We ran r2SCAN+rVV10 on a top Zn atom (originally bonded to 4 F and 1 O) carrying 1 CO on F-terminated wurtzite ZnO(10$\bar{1}$0) with 11.9 F/nm² (1.34 nm² cell) (remark: the surface is metastable, as it has a lower form) and found that its Bader charge of the Zn atom is 1.45 e, its total Bader charge of the ligands is 0.06 e, its outward displacement of the Zn atom is 0.12 Å, its length of the Zn atom's shortest bond to the surface is 1.96 Å and its number of the Zn atom's remaining bonds to the surface is 5.